First-principles data

Task: estimate the DFT (PBEsol) result for a 2-atom Pd nanocluster on a single-layer 1T-SnS2 nanosheet (best structure from the search, no reaction with the substrate) (remark: the same calculation in r2SCAN+rVV10 missed its lab check; rests on an intact structure that is metastable against reacting with the surface; the flat form isn't level).
Answer: binding energy per atom against isolated adatoms (positive if bound) -0.32 eV, energy to detach one atom as an isolated adatom -0.64 eV, energy per atom relative to the bulk metal 0.89 eV and binding energy per atom against free atoms (positive if bound) 3.56 eV

Task: estimate the RPBE result for a supported Mn_2 cluster on Ru(0001) with a quarter-monolayer (2×2) adlayer of hcp-site O (best structure from the search, no reaction with the substrate) (remark: the same calculation in r2SCAN+rVV10 missed its lab check; rests on an intact structure that is metastable against reacting with the surface).
Answer: binding energy per atom against isolated adatoms (positive if bound) 0.19 eV, energy to detach one atom as an isolated adatom 0.38 eV and binding energy per atom against free atoms (positive if bound) 2.72 eV

Q: What does DFT (PBEsol) give for a cluster of 5 Co atoms on the bare GaN(10-10) surface (best structure from the search, no reaction with the substrate) (remark: the same calculation in r2SCAN+rVV10 missed its lab check; the intact adatom is only metastable; its magnetic state differs between methods)?
A: The binding energy per atom against isolated adatoms (positive if bound) is 1.04 eV and the energy to detach one atom as an isolated adatom is 1.44 eV.

Q: What does DFT (PBEsol) give for zinc cluster (n = 6) on a monolayer MoS2 support (best structure from the search, no reaction with the substrate) (remark: the same calculation in r2SCAN+rVV10 missed its lab check; a larger cell may hold a lower, longer shape)?
A: The binding energy per atom against isolated adatoms (positive if bound) is 0.44 eV, the energy to detach one atom as an isolated adatom is 0.75 eV, the energy per atom relative to the bulk metal is 0.98 eV, the binding energy per atom against free atoms (positive if bound) is 0.60 eV, the energy to split into adsorbed clusters of 4 and 2 atoms is 1.02 eV and the energy to split into adsorbed clusters of 3 and 3 atoms is 0.83 eV.

Q: What does r2SCAN+rVV10 give for cluster of 3 Zn atoms on Ir(111) (best structure from the search, no reaction with the substrate) (remark: this method missed its lab check)?
A: The binding energy per atom against isolated adatoms (positive if bound) is 0.13 eV, the energy to detach one atom as an isolated adatom is 0.34 eV, the energy per atom relative to the bulk metal is -0.52 eV and the binding energy per atom against free atoms (positive if bound) is 2.20 eV.

Task: estimate the DFT (PBEsol) result for Cu 3-mer on Si(111) with a complete CH3 termination of one CH3 on every top Si atom (best structure from the search, no reaction with the substrate) (remark: the same calculation in r2SCAN+rVV10 missed its lab check; an atom lies within the surface; may include a change of the surface itself; the lowest form lies wholly beneath the top layer; a much lower form may have been missed; rests on an intact structure that is metastable against reacting with the surface; the flat form may be barely stable, or a saddle; the flat form isn't level).
Answer: binding energy per atom against isolated adatoms (positive if bound) 0.08 eV and energy to detach one atom as an isolated adatom 0.21 eV

Task: estimate the r2SCAN+rVV10 result for cluster of 5 Fe atoms on Co(0001) (best structure from the search, no reaction with the substrate) (remark: this method missed its lab check).
Answer: binding energy per atom against isolated adatoms (positive if bound) 0.27 eV, energy to detach one atom as an isolated adatom 0.39 eV, energy per atom relative to the bulk metal 0.53 eV, binding energy per atom against free atoms (positive if bound) 4.36 eV and energy to split into adsorbed clusters of 3 and 2 atoms 0.58 eV

Task: estimate the rev-vdW-DF2 result for a 5-atom Bi cluster on the bare, p(2×2)-reconstructed Ge(100) surface with buckled dimers (best structure from the search, no reaction with the substrate) (remark: the same calculation in r2SCAN+rVV10 missed its lab check; may include a change of the surface itself).
Answer: binding energy per atom against isolated adatoms (positive if bound) 0.50 eV and energy to detach one atom as an isolated adatom 0.17 eV

Q: What does DFT (PBEsol) give for iron cluster (n = 3) on a monolayer MoSe2 support (best structure from the search, no reaction with the substrate) (remark: the same calculation in r2SCAN+rVV10 missed its lab check; rests on an intact structure that is metastable against reacting with the surface)?
A: The binding energy per atom against isolated adatoms (positive if bound) is 0.59 eV, the energy to detach one atom as an isolated adatom is 1.50 eV, the energy per atom relative to the bulk metal is 2.66 eV and the binding energy per atom against free atoms (positive if bound) is 2.99 eV.

Q: What does rev-vdW-DF2 give for a 4-atom Zn cluster on hydroxylated α-Al2O3(0001), with 15.3 bridging OH per nm² (best structure from the search, no reaction with the substrate) (remark: the same calculation in r2SCAN+rVV10 missed its lab check)?
A: The binding energy per atom against isolated adatoms (positive if bound) is 0.14 eV, the energy to detach one atom as an isolated adatom is 0.40 eV, the energy per atom relative to the bulk metal is 0.79 eV and the binding energy per atom against free atoms (positive if bound) is 0.32 eV.

Task: estimate the r2SCAN+rVV10 result for a 3-atom Ta cluster on bare NiSi(010), in the setting Pnma, whose b is the shortest axis (lowest form found, including any reaction with the surface) (remark: this method missed its lab check; may include a change of the surface itself; it reacts with the surface, and a lower structure may well be missing; the thin slab distorts; the surface is metastable, as it has a lower form).
Answer: binding energy per atom against isolated adatoms (positive if bound) 0.30 eV

Q: What does RPBE give for W_2 on Mo(110)-(2×1)-O (0.5 ML, threefold hollow sites) (most stable structure found, including reactions with the surface) (remark: the same calculation in r2SCAN+rVV10 missed its lab check; it reacts with the surface, and a lower structure may well be missing)?
A: The binding energy per atom against isolated adatoms (positive if bound) is 1.09 eV, the energy per atom relative to the bulk metal is 1.13 eV and the binding energy per atom against free atoms (positive if bound) is 6.53 eV.

Q: What does rev-vdW-DF2 give for Sn_4 on monolayer h-BN (best structure from the search, no reaction with the substrate) (remark: the same calculation in r2SCAN+rVV10 missed its lab check)?
A: The binding energy per atom against isolated adatoms (positive if bound) is 1.95 eV, the energy to detach one atom as an isolated adatom is 3.25 eV and the energy to split into adsorbed clusters of 2 and 2 atoms is 3.87 eV.

Task: estimate the DFT (PBEsol) result for cluster of 5 Pd atoms on Ag(111) (best structure from the search, no reaction with the substrate) (remark: the same calculation in r2SCAN+rVV10 missed its lab check; rests on an intact structure that is metastable against reacting with the surface).
Answer: binding energy per atom against isolated adatoms (positive if bound) 0.59 eV, energy to detach one atom as an isolated adatom 0.88 eV, energy per atom relative to the bulk metal 0.88 eV, binding energy per atom against free atoms (positive if bound) 3.57 eV and energy to split into adsorbed clusters of 3 and 2 atoms 1.24 eV

Task: estimate the r2SCAN+rVV10 result for a 4-atom Sb cluster on monolayer 1T-PtSe2 (lowest form found, unreacted with the surface) (remark: this method missed its lab check; the intact adatom is only metastable).
Answer: binding energy per atom against isolated adatoms (positive if bound) 1.79 eV and energy to detach one atom as an isolated adatom 2.95 eV

Task: estimate the r2SCAN+rVV10 result for a cluster of 4 Rh atoms on the bare IrO2(110) surface (best structure from the search, no reaction with the substrate) (remark: this method missed its lab check; may include a change of the surface itself; the thin slab distorts).
Answer: binding energy per atom against isolated adatoms (positive if bound) 0.76 eV, energy to detach one atom as an isolated adatom 1.48 eV, energy per atom relative to the bulk metal 1.07 eV, binding energy per atom against free atoms (positive if bound) 4.72 eV and energy to split into adsorbed clusters of 2 and 2 atoms 1.04 eV

Task: estimate the DFT (PBEsol) result for a cluster of 2 Pt atoms on the bare RuO2(110) surface (best structure from the search, no reaction with the substrate) (remark: the same calculation in r2SCAN+rVV10 missed its lab check; the slab's magnetism may be an artefact).
Answer: binding energy per atom against isolated adatoms (positive if bound) 0.83 eV, energy to detach one atom as an isolated adatom 1.66 eV and energy per atom relative to the bulk metal 1.91 eV

Q: What does rev-vdW-DF2 give for a 3-atom Zn nanocluster on a single-layer 1T-HfS2 nanosheet (best structure from the search, no reaction with the substrate) (remark: the same calculation in r2SCAN+rVV10 missed its lab check; the flat form isn't level)?
A: The binding energy per atom against isolated adatoms (positive if bound) is 0.27 eV, the energy to detach one atom as an isolated adatom is 0.68 eV, the energy per atom relative to the bulk metal is 0.67 eV and the binding energy per atom against free atoms (positive if bound) is 0.43 eV.

Task: estimate the rev-vdW-DF2 result for a 6-atom Nb cluster on bare β-Si3N4(0001) (lowest form found, unreacted with the surface) (remark: the same calculation in r2SCAN+rVV10 missed its lab check; an atom lies within the surface; rests on an intact structure that is metastable against reacting with the surface; the surface is metastable, as it has a lower form).
Answer: binding energy per atom against isolated adatoms (positive if bound) -0.49 eV and energy to detach one atom as an isolated adatom -1.25 eV

Task: estimate the RPBE result for a cluster of 2 Zn atoms on the bare RuAl(110) surface (best structure from the search, no reaction with the substrate) (remark: the same calculation in r2SCAN+rVV10 missed its lab check).
Answer: binding energy per atom against isolated adatoms (positive if bound) 0.09 eV, energy to detach one atom as an isolated adatom 0.17 eV, energy per atom relative to the bulk metal -0.52 eV and binding energy per atom against free atoms (positive if bound) 1.26 eV

Task: estimate the DFT (PBEsol) result for a cluster of 3 Al atoms on the bare TiC(100) surface (best structure from the search, no reaction with the substrate) (remark: the same calculation in r2SCAN+rVV10 missed its lab check).
Answer: binding energy per atom against isolated adatoms (positive if bound) 0.51 eV, energy to detach one atom as an isolated adatom 1.07 eV, energy per atom relative to the bulk metal 0.39 eV and binding energy per atom against free atoms (positive if bound) 3.42 eV

Task: estimate the r2SCAN+rVV10 result for Re_2 cluster on the clean m-HfO2(-111) surface (best structure from the search, no reaction with the substrate) (remark: this method missed its lab check; rests on an intact structure that is metastable against reacting with the surface).
Answer: binding energy per atom against isolated adatoms (positive if bound) 1.58 eV, energy to detach one atom as an isolated adatom 3.16 eV, energy per atom relative to the bulk metal 4.32 eV and binding energy per atom against free atoms (positive if bound) 3.64 eV

Task: estimate the rev-vdW-DF2 result for a 2-atom Au cluster on bare InP(110) (lowest form found, unreacted with the surface) (remark: the same calculation in r2SCAN+rVV10 missed its lab check; a cluster changed between flat and heaped in this method).
Answer: binding energy per atom against isolated adatoms (positive if bound) 0.49 eV, energy to detach one atom as an isolated adatom 0.97 eV, energy per atom relative to the bulk metal 0.52 eV and binding energy per atom against free atoms (positive if bound) 2.85 eV

Task: estimate the RPBE result for a 4-atom cobalt nucleus on the clean distorted cubic TaN(100) surface (best structure from the search, no reaction with the substrate) (remark: the same calculation in r2SCAN+rVV10 missed its lab check; the intact adatom is only metastable; a soft, vacancy-free slab, unlike the real crystal; the flat form isn't level).
Answer: binding energy per atom against isolated adatoms (positive if bound) 0.60 eV and energy to detach one atom as an isolated adatom 0.96 eV

Task: estimate the DFT (PBEsol) result for a 2-atom Re cluster on bare rutile TiO2(110) (lowest form found, unreacted with the surface) (remark: the same calculation in r2SCAN+rVV10 missed its lab check; rests on an intact structure that is metastable against reacting with the surface; depends on the slab's thickness).
Answer: binding energy per atom against isolated adatoms (positive if bound) 1.55 eV and energy to detach one atom as an isolated adatom 3.10 eV

Q: What does DFT (PBEsol) give for 2-atom niobium nucleus on α-cristobalite SiO2(101) bearing 4.9 single (non-geminal) silanols per nm² (best structure from the search, no reaction with the substrate) (remark: the same calculation in r2SCAN+rVV10 missed its lab check; rests on an intact structure that is metastable against reacting with the surface; a cluster reacted with the surface in this method)?
A: The binding energy per atom against isolated adatoms (positive if bound) is 2.45 eV, the energy to detach one atom as an isolated adatom is 4.90 eV and the energy per atom relative to the bulk metal is 4.21 eV.

Task: estimate the r2SCAN+rVV10 result for a cluster of 2 Mo atoms on the bare GaAs(110) surface (most stable structure found, including reactions with the surface) (remark: this method missed its lab check; may include a change of the surface itself; an atom lies within the surface; it reacts with the surface, and a lower structure may well be missing).
Answer: binding energy per atom against isolated adatoms (positive if bound) 0.67 eV

Q: What does RPBE give for Zn_6/W2N(001), tetragonal β-Mo2N prototype, unterminated (best structure from the search, no reaction with the substrate) (remark: the same calculation in r2SCAN+rVV10 missed its lab check; the surface is metastable, as it has a lower form)?
A: The binding energy per atom against isolated adatoms (positive if bound) is 0.05 eV, the energy to detach one atom as an isolated adatom is -0.12 eV, the energy per atom relative to the bulk metal is -0.39 eV, the binding energy per atom against free atoms (positive if bound) is 1.13 eV, the energy to split into adsorbed clusters of 4 and 2 atoms is 0.60 eV and the energy to split into adsorbed clusters of 3 and 3 atoms is 0.59 eV.

Q: What does DFT (PBEsol) give for a 2-atom Sn nanocluster on the (0001) face of 4H-SiC, with one hydrogen atom bound to each outermost silicon atom (best structure from the search, no reaction with the substrate) (remark: the same calculation in r2SCAN+rVV10 missed its lab check)?
A: The binding energy per atom against isolated adatoms (positive if bound) is 1.02 eV and the energy to detach one atom as an isolated adatom is 2.05 eV.

Q: What does r2SCAN+rVV10 give for a 5-atom Re cluster on Cu(111) (lowest form found, unreacted with the surface) (remark: this method missed its lab check)?
A: The binding energy per atom against isolated adatoms (positive if bound) is 2.30 eV, the energy to detach one atom as an isolated adatom is 2.49 eV, the energy per atom relative to the bulk metal is 2.53 eV, the binding energy per atom against free atoms (positive if bound) is 5.43 eV and the energy to split into adsorbed clusters of 3 and 2 atoms is 3.61 eV.

Q: What does DFT (PBEsol) give for a 2-atom Sb cluster on TiN(111) terminated by a complete O layer at the positions of the next N layer (best structure from the search, no reaction with the substrate) (remark: the same calculation in r2SCAN+rVV10 missed its lab check; an idealized termination)?
A: The binding energy per atom against isolated adatoms (positive if bound) is 0.94 eV, the energy to detach one atom as an isolated adatom is 1.88 eV and the binding energy per atom against free atoms (positive if bound) is 1.98 eV.